Relaxed structures from a DFT study of interstitial O near the interface of ZrO2/SiO2 on Si(001)

They can include metastable forms and reference structures, such as a clean host or a free molecule. Learned potentials proposed many of the starting structures, and made any amorphous part.

A periodic cell (H4O131Si122Zr33), relaxed in r2SCAN:
290
Lattice="10.8885 0 0 0 10.8885 0 1.0815 -0.3679 38.1182" pbc="T T T"
O 3.018 2.633 0.271
Si 4.179 3.783 0.291
Si 2.117 7 0.338
O 8.49 8.099 0.313
Si 9.619 9.277 0.313
Si 4.263 9.294 0.423
Si 1.874 1.502 0.538
Si 7.611 1.722 0.507
Si 7.328 7.01 0.613
Si 9.318 3.462 0.742
Si 5.829 2.723 1.65
Si 0.421 8.144 1.559
Si 8.598 -0.002 1.73
Si 3.17 5.424 1.687
Si 0.32 2.685 1.834
Si 8.534 5.388 1.782
Si 5.76 8.18 1.84
Si 3.081 10.813 1.755
Si 4.482 1.326 3.044
Si 9.986 6.782 3.022
Si 7.141 4.017 3.129
Si 1.731 4.122 3.066
Si 4.467 6.739 3.147
Si 1.699 9.458 3.071
Si 7.177 9.56 3.104
Si 9.905 1.273 3.2
Si 3.089 2.696 4.388
Si 3.064 8.115 4.448
Si 8.56 8.132 4.389
Si 5.802 -0.007 4.47
Si 8.511 2.663 4.489
Si 0.38 5.439 4.459
Si 5.83 5.418 4.509
Si 0.406 10.81 4.502
Si 1.749 1.345 5.806
Si 7.141 1.333 5.849
Si 4.423 4.04 5.803
Si 9.884 4.065 5.808
Si 1.713 6.788 5.832
Si 7.204 6.799 5.815
Si 4.426 9.498 5.808
Si 9.881 9.473 5.816
Si 3.078 -0.02 7.187
Si 8.513 -0.045 7.162
Si 0.355 2.691 7.163
Si 5.773 2.697 7.178
Si 3.072 5.422 7.162
Si 8.527 5.416 7.19
Si 0.34 8.124 7.191
Si 5.801 8.143 7.17
Si 9.857 1.328 8.519
Si 1.704 4.074 8.521
Si 7.126 4.056 8.533
Si 4.429 6.771 8.532
Si 1.694 9.496 8.533
Si 7.16 9.505 8.538
Si 4.435 1.346 8.554
Si 9.867 6.78 8.567
Si 0.294 -0.06 9.877
Si 5.812 -0.013 9.894
Si 3.075 2.742 9.881
Si 8.467 2.672 9.884
Si 0.334 5.407 9.905
Si 5.771 5.408 9.908
Si 3.069 8.144 9.889
Si 8.487 8.138 9.921
Si 1.674 1.348 11.125
Si 9.794 4.056 11.227
Si 1.694 6.786 11.249
Si 4.463 9.51 11.229
Si 7.134 1.327 11.319
Si 4.429 4.069 11.318
Si 7.101 6.784 11.27
Si 9.817 9.502 11.311
Si 3.078 0.055 12.452
Si 11.154 2.624 12.474
Si 8.444 5.424 12.622
Si 3.063 5.479 12.643
Si 11.213 8.129 12.619
Si 8.425 -0.073 12.733
Si 5.782 2.69 12.705
Si 5.774 8.153 12.664
Si 1.615 4.016 13.749
Si 1.762 9.575 13.779
Si 4.375 1.288 13.994
Si 9.862 1.302 13.97
Si 9.825 6.784 13.983
Si 7.101 4.094 14.079
Si 4.334 6.903 14.079
Si 7.082 9.454 14.189
Si 2.695 2.49 15.116
Si 11.026 5.15 15.131
Si 0.63 0.144 15.188
Si 8.802 2.935 15.254
Si 3.351 8.748 15.281
Si 5.181 10.368 15.298
Si 5.911 5.744 15.352
Si 8.31 7.822 15.493
O 1.65 1.341 15.627
O 9.935 4.042 15.716
O 7.136 6.731 15.791
H 0.936 5.774 16.207
O 3.064 3.322 16.453
O 8.228 2.169 16.573
O 11.249 10.2 16.57
H 5.479 -0.095 16.695
O 5.118 5.425 16.735
O 2.544 8.626 16.731
O 8.964 8.116 16.965
Si 1.324 9.336 17.578
O 6.505 3.597 17.852
Si 2.59 3.381 18.008
O 10.042 5.918 17.986
Si 7.867 2.74 18.057
O 1.075 3.995 18.123
Si 5.322 4.662 18.146
Si 9.808 7.506 18.231
O 11.261 8.223 18.257
O 9.232 3.491 18.539
O 2.652 1.897 18.609
O 3.842 4.204 18.657
Si 10.506 4.518 18.694
O 1.984 10.263 18.716
O 7.396 1.567 19.03
O 5.928 5.59 19.315
Si 2.043 0.758 19.573
O 8.993 7.754 19.627
O 11.421 1.25 19.922
O 6.582 10.14 20.009
Si 7.48 0.587 20.31
O 10.707 4.803 20.256
O 9.077 0.285 20.451
O 2.91 0.58 20.91
Si 6.323 5.236 20.854
Si 10.34 1.048 21.091
O 7.77 4.582 21.108
Si 9.147 8.039 21.231
Zr 5.896 8.871 21.363
O 5.227 4.194 21.476
O 6.294 6.708 21.54
O 10.333 9.002 21.551
O 7.041 1.235 21.711
O 3.193 5.782 21.717
O 9.97 2.446 21.893
Zr 9.666 4.506 21.872
O 4.041 8.268 21.895
O 7.805 8.638 22.031
O 9.266 6.644 22.098
O 2.795 3.169 22.187
Si 3.834 4.39 22.247
O 1.458 7.686 22.212
O 10.976 0.313 22.389
Si 2.937 7.207 22.425
O 5.27 10.356 22.635
Zr 3.095 1.063 22.843
O 11.226 4.864 23.196
Zr 11.487 9.243 23.169
O 2.485 9.976 23.346
Zr 7.518 6.696 23.379
Zr 6.519 0.907 23.624
O 4.834 2.021 23.65
O 1.525 1.852 23.803
O 3.787 4.618 23.901
O 6.394 5.075 23.906
Zr 10.346 1.575 24.028
O 8.782 4.921 23.977
O 8.335 2.065 24.066
O 3.267 7.232 24.093
O 5.807 7.687 24.074
Zr 1.772 3.872 24.222
Zr 4.347 9.249 24.209
O 11.371 7.857 24.741
Zr 10.326 6.055 24.841
O 10.511 10.637 24.806
O 8.634 7.514 24.855
O 6.142 10.205 24.975
O 3.631 0.378 25.116
Zr 7.435 3.68 25.139
Zr 4.95 5.992 25.066
O 10.888 3.138 25.313
O 6.507 1.739 25.634
O 1.288 5.506 25.563
Zr 4.454 2.279 25.804
O 2.62 3.069 25.968
O 5.503 4.075 26.028
Zr 2.055 7.354 26.102
O 3.625 8.807 26.1
O 6.6 6.333 26.42
O 3.672 6.049 26.612
O 8.458 9.823 26.632
O 9.642 6.027 26.7
Zr 6.651 -0.197 26.902
O 1.345 0.839 26.939
Zr 8.177 7.667 26.885
O 1.187 9.181 26.938
Zr 10.389 10.458 26.885
O 7.895 3.832 27.048
Zr 2.914 10.523 26.982
O 9.795 1.514 27.129
Zr 0.83 2.793 27.239
O 4.585 0.956 27.439
O 6.296 8.856 27.671
Zr 6.38 5.004 28.028
O 1.81 6.919 28.144
O 9.915 8.014 28.059
O 7.134 1.2 28.317
O 10.291 3.994 28.32
O 2.166 3.775 28.422
Zr 8.773 2.551 28.526
O 4.783 3.746 28.568
Zr 3.276 5.512 28.624
O 7.901 6.323 28.69
Zr 9.853 5.95 28.878
O 2.704 9.739 28.935
O 5.102 6.456 29.005
O 10.527 10.39 28.98
Zr 11.669 8.581 29.064
Zr 5.436 1.91 29.346
O 11.624 1.93 29.463
O 7.158 3.53 29.551
Zr 5.803 8.439 29.637
O 5.248 10.592 29.793
O 3.542 1.577 30.045
O 7.663 9.056 30.093
O 10.996 7.049 30.226
O 9.131 1.959 30.446
Zr 2.14 3.025 30.372
O 2.574 5.141 30.469
Zr 10.749 0.542 30.699
Zr 3.413 10.392 30.673
O 9.354 4.801 30.833
O 0.969 9.484 30.971
O 4.317 8.627 31.101
O 5.668 2.556 31.407
O 6.636 7.33 31.402
Zr 7.723 3.287 31.543
Si 7.78 8.552 31.627
O 1.733 0.998 31.841
O 11.675 3.761 31.854
Si 10.355 4.672 32.086
O 9.128 7.918 32.149
O 9.694 -0.056 32.316
O 3.345 3.474 32.267
O 6.811 4.921 32.335
Zr 11.117 8.052 32.286
O 4.37 6.063 32.423
O 2.198 7.342 32.504
Zr 2.337 5.323 32.553
Si 6.001 6.282 32.572
O 7.295 9.801 32.571
O 7.671 1.639 32.714
Si 4.665 2.669 32.692
O 11.023 5.958 32.776
O 2.989 9.924 32.929
Si 8.252 0.166 33.016
O 4.085 1.193 33.067
Si 2.569 0.571 33.188
O 9.374 3.86 33.183
Zr 3.972 8.064 33.247
O 5.87 7.396 33.752
O 5.382 3.264 34.049
O 11.122 8.826 34.156
O 1.822 0.899 34.577
O 2.261 5.157 34.606
O 8.32 0.11 34.661
Si 8.855 4.097 34.715
O 7.761 5.334 34.782
O 3.284 7.575 35.061
O 8.398 2.711 35.338
Si 5.212 2.696 35.562
Si 2.335 6.404 35.628
O 9.27 7.573 35.565
Si 10.779 8.231 35.588
Si 7.797 1.242 35.66
O 6.176 1.39 35.728
O 3.656 2.338 35.695
H 1.146 3.671 35.836
O 9.849 4.893 35.768
Si 2.208 1.7 35.928
Si 8.697 6.119 35.878
O 11.763 7.016 35.999
O 1.093 2.826 36.313
O 5.59 3.695 36.819
O 10.881 9.295 36.855
O 8.349 0.837 37.13
O 2.826 5.839 37.097
O 2.3 0.702 37.219
O 7.897 6.096 37.291
H 6.006 9.545 37.367
O 4.268 7.799 38.042

A periodic cell (H4O131Si122Zr33, charge -2), relaxed in r2SCAN:
290
Lattice="10.8885 0 0 0 10.8885 0 1.0815 -0.3679 38.1182" pbc="T T T"
O 2.849 2.693 0.215
Si 4.027 3.821 0.294
O 8.295 8.087 0.294
Si 9.451 9.228 0.316
Si 1.577 1.697 0.42
Si 1.95 6.962 0.388
Si 4.064 9.314 0.374
Si 7.173 6.938 0.522
Si 7.518 1.765 0.563
Si 9.179 3.552 0.63
Si 2.809 -0.007 1.599
Si 0.228 8.097 1.582
Si 8.469 -0.009 1.745
Si 5.671 2.736 1.656
Si 3.013 5.414 1.746
Si 8.286 5.346 1.822
Si 5.597 8.165 1.754
Si 0.09 2.721 1.878
Si 4.256 1.326 2.97
Si 9.763 6.752 3.028
Si 1.519 9.492 3.016
Si 1.55 4.112 3.095
Si 4.32 6.769 3.146
Si 7.008 9.536 3.061
Si 9.768 1.262 3.224
Si 6.909 4.057 3.178
Si 5.609 -0.01 4.401
Si 2.919 2.688 4.389
Si 8.381 8.13 4.389
Si 2.896 8.153 4.411
Si 8.333 2.671 4.47
Si 0.2 5.446 4.465
Si 5.626 5.429 4.55
Si 0.244 10.797 4.514
Si 1.594 1.332 5.812
Si 6.962 1.324 5.806
Si 4.235 4.039 5.82
Si 9.719 4.054 5.806
Si 1.551 6.808 5.807
Si 7.039 6.797 5.827
Si 4.27 9.506 5.789
Si 9.717 9.46 5.817
Si 8.346 -0.041 7.14
Si 2.937 -0.019 7.188
Si 5.621 2.694 7.165
Si 11.09 2.69 7.159
Si 2.895 5.432 7.158
Si 8.377 5.415 7.191
Si 11.076 8.123 7.19
Si 5.646 8.153 7.164
Si 9.702 1.324 8.505
Si 6.984 4.047 8.527
Si 1.547 4.079 8.523
Si 4.279 6.771 8.52
Si 1.554 9.492 8.528
Si 7.013 9.509 8.535
Si 4.299 1.345 8.554
Si 9.728 6.772 8.569
Si 11.042 -0.055 9.862
Si 5.68 -0.009 9.901
Si 8.334 2.673 9.884
Si 2.941 2.75 9.872
Si 5.634 5.411 9.894
Si 11.083 5.408 9.919
Si 2.936 8.144 9.887
Si 8.353 8.142 9.914
Si 1.546 1.347 11.111
Si 9.669 4.049 11.235
Si 4.339 9.502 11.232
Si 7.013 1.326 11.323
Si 4.304 4.072 11.31
Si 1.572 6.786 11.253
Si 6.975 6.779 11.262
Si 9.693 9.503 11.303
Si 2.954 0.054 12.44
Si 11.047 2.623 12.477
Si 8.323 5.424 12.621
Si 2.953 5.484 12.645
Si 11.098 8.141 12.616
Si 8.318 -0.07 12.735
Si 5.666 2.698 12.7
Si 5.666 8.149 12.669
Si 1.518 4.011 13.754
Si 1.656 9.577 13.787
Si 4.265 1.282 13.972
Si 9.769 1.294 13.975
Si 9.721 6.783 13.971
Si 6.997 4.087 14.085
Si 4.242 6.889 14.091
Si 6.991 9.45 14.194
Si 2.615 2.493 15.117
Si 10.929 5.155 15.117
Si 0.545 0.154 15.209
Si 8.714 2.933 15.249
Si 3.266 8.746 15.265
Si 5.084 10.371 15.281
Si 5.833 5.739 15.368
Si 8.235 7.819 15.504
O 1.555 1.363 15.643
O 9.834 4.055 15.709
O 7.052 6.737 15.8
H 0.836 5.787 16.191
O 3.045 3.307 16.45
O 8.177 2.161 16.581
O 11.191 10.22 16.604
H 5.361 -0.084 16.68
O 2.482 8.632 16.727
O 5.086 5.408 16.773
O 8.91 8.086 16.977
Si 1.28 9.345 17.59
O 6.485 3.573 17.899
Si 2.58 3.365 18.008
O 10.018 5.905 18.008
Si 7.856 2.723 18.076
O 1.062 3.98 18.104
Si 5.31 4.65 18.183
Si 9.776 7.494 18.24
O 11.223 8.22 18.255
O 9.231 3.472 18.536
O 2.648 1.879 18.606
O 3.826 4.185 18.676
Si 10.501 4.502 18.7
O 1.965 10.252 18.729
O 7.418 1.535 19.045
O 5.937 5.579 19.34
Si 2.061 0.744 19.592
O 8.993 7.754 19.649
O 11.449 1.244 19.959
O 6.633 10.111 20.044
Si 7.518 0.567 20.334
O 10.744 4.776 20.254
O 9.115 0.275 20.477
O 2.951 0.568 20.913
Si 6.403 5.225 20.866
Si 10.374 1.035 21.134
O 7.851 4.562 21.085
Si 9.214 8.033 21.251
Zr 5.967 8.845 21.417
O 5.315 4.182 21.498
O 6.402 6.698 21.547
O 10.428 8.972 21.54
O 7.079 1.231 21.724
O 3.27 5.759 21.728
O 4.105 8.236 21.817
O 10.028 2.438 21.922
Zr 9.739 4.486 21.901
O 9.342 6.629 22.102
O 7.896 8.639 22.079
O 2.899 3.144 22.208
O 1.536 7.66 22.231
Si 3.921 4.378 22.268
O 10.998 0.286 22.424
Si 3.023 7.195 22.425
O 5.306 10.356 22.662
Zr 3.202 1.036 22.855
O 11.325 4.822 23.201
Zr 0.68 9.223 23.187
Zr 7.62 6.696 23.41
O 2.569 9.953 23.351
Zr 6.599 0.885 23.65
O 4.921 2.007 23.69
O 1.624 1.809 23.806
O 3.876 4.62 23.914
O 6.493 5.069 23.895
O 8.883 4.899 23.987
Zr 10.445 1.546 24.095
O 8.429 2.023 24.079
O 3.376 7.244 24.086
O 5.899 7.693 24.056
Zr 1.873 3.836 24.245
Zr 4.423 9.253 24.262
O 11.476 7.841 24.759
O 10.653 10.606 24.837
Zr 10.442 6.029 24.855
O 8.754 7.486 24.877
O 6.257 10.174 24.978
O 3.736 0.333 25.143
Zr 7.523 3.655 25.135
Zr 5.056 5.98 25.074
O 11.016 3.118 25.343
O 1.417 5.489 25.549
O 6.609 1.709 25.648
Zr 4.563 2.238 25.865
O 2.732 3.042 25.994
O 5.602 4.048 26.012
Zr 2.158 7.327 26.135
O 3.744 8.774 26.145
O 6.728 6.293 26.414
O 3.79 6.052 26.608
O 8.6 9.784 26.626
O 9.814 6.015 26.719
Zr 6.794 -0.232 26.904
Zr 8.311 7.614 26.921
Zr 10.516 10.432 26.932
O 1.492 0.808 26.985
O 8.017 3.78 27.023
O 1.3 9.146 26.984
O 9.933 1.492 27.108
Zr 3.04 10.479 27.057
Zr 0.966 2.759 27.301
O 4.728 0.883 27.451
O 6.485 8.83 27.692
Zr 6.52 4.935 28.04
O 9.993 7.978 28.139
O 1.914 6.884 28.16
O 7.294 1.148 28.312
O 10.406 3.96 28.337
Zr 8.907 2.506 28.54
O 2.282 3.795 28.456
O 4.937 3.664 28.557
Zr 3.396 5.496 28.649
O 8.052 6.206 28.678
Zr 9.996 5.904 28.942
O 5.251 6.413 28.993
O 2.87 9.653 28.983
O 10.625 10.377 28.995
Zr 0.876 8.552 29.127
Zr 5.613 1.851 29.399
O 0.894 1.932 29.477
O 7.335 3.502 29.558
Zr 5.797 8.384 29.613
O 5.43 10.557 29.79
O 3.713 1.53 30.039
O 11.139 6.991 30.254
O 9.256 1.876 30.435
Zr 2.346 3.029 30.416
O 7.503 8.304 30.45
O 2.904 5.173 30.511
Zr 3.586 10.35 30.727
Zr 10.916 0.538 30.753
O 9.592 4.708 30.954
O 1.031 9.481 30.976
O 4.526 8.604 31.154
O 5.903 2.436 31.428
Zr 7.972 3.265 31.594
O 1.881 1.059 31.782
O 1.106 3.81 31.869
Si 7.859 8.442 32.036
O 3.628 3.499 32.173
Si 10.635 4.614 32.195
O 7.037 4.875 32.292
O 9.352 7.974 32.261
O 2.429 7.302 32.405
Zr 11.368 7.986 32.382
O 7.589 9.99 32.411
O 9.979 0.162 32.501
Si 4.85 2.601 32.671
Zr 2.702 5.396 32.688
O 6.745 7.526 32.804
O 2.953 9.9 32.8
O 7.89 1.74 32.853
O 11.207 5.943 32.867
O 4.189 1.152 33.015
Si 8.478 0.26 33.106
Si 2.666 0.55 33.144
O 9.816 3.66 33.29
Si 6.42 5.986 33.272
O 4.79 6.052 33.279
Zr 4.276 8.306 33.563
O 5.446 3.262 34.043
O 11.22 8.738 34.23
O 1.874 0.85 34.489
O 5.275 9.454 34.482
O 2.337 5.132 34.634
O 8.33 0.067 34.729
O 7.203 5.822 34.705
Si 9.992 3.471 34.936
O 3.211 7.571 35.177
O 11.501 2.921 35.348
O 8.811 2.516 35.471
O 9.623 4.921 35.544
O 9.199 7.496 35.48
Si 1.949 1.983 35.638
O 3.499 2.518 35.571
Si 5.127 2.762 35.561
Si 10.719 8.104 35.605
Si 7.843 1.228 35.73
Si 8.466 6.066 35.676
Si 2.3 6.366 35.677
O 6.241 1.577 35.762
O 11.674 6.872 36.03
O 5.423 3.777 36.828
O 10.791 9.191 36.861
O 1.849 1.263 37.106
O 8.2 0.749 37.24
O 2.728 5.758 37.159
O 7.834 5.984 37.188
H 5.783 9.503 37.276
H 10.769 3.633 37.442
O 4.071 7.78 38.097

A periodic cell (H4O131Si122Zr33, charge -2), relaxed in r2SCAN:
290
Lattice="10.8885 0 0 0 10.8885 0 1.0815 -0.3679 38.1182" pbc="T T T"
O 3.073 8.219 -0.001
O 8.402 8.157 0.285
Si 1.694 1.731 0.418
O 2.981 2.701 0.364
Si 4.104 3.881 0.437
Si 2.07 6.993 0.401
Si 9.552 9.308 0.357
Si 7.312 6.962 0.464
Si 4.16 9.356 0.451
Si 7.569 1.81 0.603
Si 9.264 3.563 0.645
Si 2.892 0.03 1.647
Si 0.32 8.124 1.588
Si 5.756 2.778 1.741
Si 5.708 8.153 1.743
Si 8.529 0.034 1.778
Si 8.381 5.378 1.819
Si 3.061 5.455 1.838
Si 0.17 2.724 1.878
Si 4.336 1.356 3.022
Si 9.844 6.784 3.039
Si 1.601 9.515 3.042
Si 1.59 4.133 3.135
Si 7.078 9.551 3.075
Si 9.842 1.296 3.248
Si 7.01 4.107 3.214
Si 4.402 6.813 3.18
Si 5.678 0.002 4.43
Si 2.982 2.718 4.419
Si 2.979 8.192 4.446
Si 8.454 8.155 4.405
Si 8.418 2.71 4.503
Si 0.251 5.47 4.498
Si 0.313 10.821 4.533
Si 5.704 5.463 4.578
Si 1.657 1.359 5.836
Si 7.035 1.35 5.821
Si 4.304 4.07 5.84
Si 1.622 6.832 5.823
Si 4.339 9.539 5.83
Si 9.785 9.486 5.836
Si 9.782 4.087 5.851
Si 7.109 6.832 5.854
Si 2.997 0.012 7.218
Si 8.412 -0.014 7.159
Si 0.267 2.715 7.189
Si 5.685 2.717 7.18
Si 8.433 5.445 7.224
Si 2.961 5.458 7.179
Si 0.254 8.146 7.206
Si 5.712 8.18 7.195
Si 9.761 1.35 8.528
Si 1.611 4.106 8.546
Si 4.338 6.797 8.544
Si 1.611 9.518 8.549
Si 4.359 1.377 8.576
Si 7.037 4.072 8.55
Si 9.79 6.802 8.59
Si 7.076 9.541 8.557
Si 5.735 0.019 9.919
Si 11.097 -0.032 9.885
Si 8.388 2.696 9.902
Si 2.998 2.777 9.897
Si 5.686 5.433 9.918
Si 11.139 5.432 9.937
Si 2.99 8.169 9.907
Si 8.411 8.169 9.934
Si 1.599 1.373 11.132
Si 9.72 4.074 11.249
Si 4.389 9.532 11.245
Si 7.064 1.353 11.342
Si 4.355 4.098 11.336
Si 1.622 6.811 11.271
Si 7.027 6.806 11.277
Si 9.745 9.529 11.326
Si 3.003 0.077 12.461
Si 11.093 2.647 12.493
Si 8.371 5.446 12.633
Si 11.146 8.16 12.637
Si 5.714 2.72 12.72
Si 2.997 5.507 12.665
Si 5.711 8.177 12.678
Si 8.363 -0.045 12.752
Si 1.559 4.035 13.773
Si 1.7 9.599 13.805
Si 4.311 1.306 13.994
Si 9.81 1.32 13.991
Si 9.761 6.803 13.987
Si 7.042 4.113 14.099
Si 4.282 6.923 14.098
Si 7.028 9.476 14.203
Si 2.651 2.51 15.129
Si 10.965 5.175 15.137
Si 0.582 0.173 15.22
Si 8.751 2.955 15.268
Si 3.308 8.773 15.288
Si 5.127 10.395 15.302
Si 5.868 5.767 15.367
Si 8.263 7.842 15.503
O 1.596 1.377 15.659
O 9.875 4.071 15.74
O 7.085 6.759 15.824
H 0.872 5.809 16.211
O 3.065 3.319 16.471
O 8.199 2.179 16.596
O 11.221 10.24 16.617
H 5.41 -0.064 16.702
O 5.088 5.429 16.755
O 2.52 8.66 16.752
O 8.941 8.129 16.972
Si 1.307 9.366 17.604
O 6.476 3.589 17.882
Si 2.581 3.39 18.019
O 10.021 5.933 18.005
Si 7.848 2.747 18.08
O 1.059 3.998 18.105
Si 5.306 4.673 18.164
Si 9.793 7.526 18.232
O 11.248 8.238 18.265
O 2.643 1.914 18.643
O 9.216 3.504 18.555
O 3.823 4.222 18.681
Si 10.497 4.527 18.69
O 1.973 10.277 18.754
O 7.391 1.573 19.062
O 5.944 5.605 19.312
Si 2.046 0.771 19.612
O 8.993 7.791 19.633
O 11.42 1.258 19.957
O 6.58 10.149 20.067
O 10.743 4.804 20.246
Si 7.473 0.603 20.351
O 9.071 0.306 20.489
Si 6.374 5.264 20.845
O 2.916 0.605 20.949
Si 10.339 1.063 21.126
O 7.821 4.605 21.096
Si 9.191 8.072 21.231
Zr 5.915 8.884 21.439
O 5.27 4.228 21.465
O 6.362 6.745 21.511
O 10.395 9.018 21.537
O 7.027 1.255 21.745
O 3.217 5.806 21.688
O 4.047 8.276 21.756
O 9.997 2.468 21.919
Zr 9.722 4.524 21.876
O 9.324 6.665 22.079
O 7.868 8.664 22.061
O 2.863 3.183 22.207
Si 3.876 4.43 22.231
O 1.488 7.703 22.224
O 10.957 0.316 22.423
Si 2.978 7.242 22.392
O 5.218 10.408 22.686
Zr 3.192 1.082 22.882
O 11.298 4.859 23.198
Zr 11.528 9.259 23.186
Zr 7.592 6.738 23.362
O 2.529 9.992 23.388
Zr 6.518 0.916 23.668
O 4.883 2.064 23.721
O 1.578 1.839 23.796
O 6.454 5.131 23.823
O 3.824 4.698 23.87
O 8.848 4.917 23.96
O 5.852 7.749 23.993
Zr 10.399 1.572 24.07
O 8.374 2.035 24.069
O 3.331 7.301 24.064
Zr 1.861 3.853 24.222
Zr 4.364 9.309 24.293
Zr 10.402 6.031 24.847
O 8.731 7.49 24.846
O 11.438 7.849 24.755
O 10.615 10.632 24.826
Zr 7.48 3.679 25.049
Zr 5.009 6.032 25.008
O 6.231 10.167 24.982
O 3.719 0.366 25.207
O 10.97 3.154 25.317
O 1.372 5.501 25.568
O 6.556 1.712 25.68
O 5.585 4.107 25.89
O 2.704 3.051 25.955
Zr 4.561 2.276 26.058
Zr 2.103 7.343 26.117
O 3.699 8.772 26.178
O 6.671 6.317 26.355
O 3.743 6.056 26.58
O 8.586 9.757 26.598
O 9.753 6.025 26.719
O 7.995 3.79 26.944
Zr 8.273 7.604 26.88
Zr 10.476 10.46 26.913
Zr 6.758 10.613 26.896
O 1.46 0.82 26.969
O 1.227 9.136 27.005
O 9.905 1.519 27.079
Zr 2.975 10.454 27.106
Zr 0.901 2.762 27.237
O 4.774 0.677 27.485
O 6.532 8.771 27.763
Zr 6.443 4.858 27.886
O 4.959 3.307 28.126
O 1.849 6.902 28.183
O 9.892 7.944 28.2
O 7.331 1.086 28.284
O 10.363 3.979 28.34
O 2.262 3.737 28.403
Zr 8.881 2.511 28.539
Zr 3.243 5.498 28.598
O 7.895 6.236 28.644
Zr 9.845 5.889 28.959
O 5.17 6.236 28.954
O 10.541 10.368 28.985
O 2.712 9.706 29.062
Zr 11.634 8.537 29.175
Zr 5.611 1.743 29.297
O 11.673 1.886 29.453
O 7.247 3.508 29.46
Zr 5.876 8.123 29.606
O 5.51 10.448 29.843
O 3.65 1.449 29.886
Zr 2.259 2.911 30.343
O 10.997 6.926 30.281
O 9.18 1.885 30.416
O 2.919 5.025 30.467
Zr 3.714 10.341 30.69
Zr 10.767 0.492 30.779
O 7.313 8.003 30.843
O 9.403 4.696 30.972
O 4.448 8.41 30.991
O 11.595 9.371 31.058
O 5.736 2.514 31.219
Zr 7.764 3.288 31.556
O 0.96 3.78 31.703
O 1.744 0.905 31.794
O 3.378 3.241 32.231
Si 10.504 4.552 32.156
O 9.697 0.027 32.437
O 6.871 4.812 32.395
O 2.304 7.234 32.394
Zr 11.11 7.921 32.44
Si 7.589 8.265 32.431
O 4.21 0.862 32.521
Si 4.74 2.428 32.519
Zr 2.541 5.206 32.616
O 9.113 7.86 32.645
O 7.687 1.666 32.667
O 7.297 9.838 32.737
O 4.504 5.922 32.838
O 11.132 5.865 32.826
O 3.009 9.748 32.779
Si 8.247 0.235 33.137
Si 2.686 0.42 33.054
Zr 4.074 7.869 33.101
O 6.37 7.437 33.249
O 9.848 3.603 33.329
Si 6.337 5.699 33.657
O 5.411 2.772 33.871
O 11.324 8.868 34.199
O 2.329 0.936 34.499
O 7.827 5.856 34.454
O 2.36 5.295 34.587
O 8.159 0.281 34.765
Si 10.276 3.51 34.942
O 5.572 4.959 34.888
O 3.588 7.578 35.021
O 11.8 2.971 35.209
Si 5.33 3.416 35.471
Si 2.287 2.15 35.608
O 9.217 2.508 35.586
O 3.678 2.937 35.628
O 10.041 4.975 35.582
Si 8.838 6.088 35.644
O 9.516 7.555 35.575
Si 2.566 6.474 35.657
Si 10.957 8.292 35.653
Si 7.958 1.512 35.804
O 6.569 2.292 35.858
O 1.174 7.201 36.066
O 10.933 9.359 36.917
O 2.105 1.356 37.039
O 5.444 4.038 37.088
O 2.952 5.835 37.117
O 8.083 5.994 37.105
O 8.212 0.843 37.27
H 5.88 9.568 37.359
H 10.887 3.613 37.458
